First-principles data

TaMnFeSi (F-43m), (111) surface, no spin
functional: DFT (r2SCAN)
remark: may be polar
E_surf: 3.45 J/m2

CaPd2Si2 (I4/mmm), (103) facet
functional: DFT (r2SCAN)
E_surf: 1.09 J/m2

HfS3 (P21/m), (001) facet
functional: r²SCAN+rVV10
E_surf: 0.17 J/m2

Na3Pd8Pb5 (Pm-3m), (111) facet
functional: r²SCAN+rVV10
E_surf: 0.83 J/m2

BaLu11Ir12 (P4/mmm), (001) facet
functional: DFT (r2SCAN)
E_surf: 0.42 J/m2

Ba2InN (Cmcm), (151) facet
functional: r²SCAN+rVV10
E_surf: 0.48 J/m2

Nb4BeAs (P4/mcc), (001) facet
functional: DFT (r2SCAN)
E_surf: 2.30 J/m2

AcPtSn (I41md), (112) surface
functional: r²SCAN+rVV10
E_surf: 0.99 J/m2

ThP2 (Pnma), (102) surface
functional: r²SCAN+rVV10
E_surf: 1.03 J/m2

Zr3Tl2N2 (P63mc), (0001) facet
functional: r²SCAN+rVV10
E_surf: 0.59 J/m2

ScRuGe (P-62m), (0001) facet
functional: DFT (r2SCAN)
E_surf: 2.00 J/m2

Sr5Al9 (R-3m), (0001) facet, another cut
functional: DFT-PBE
E_surf: 0.61 J/m2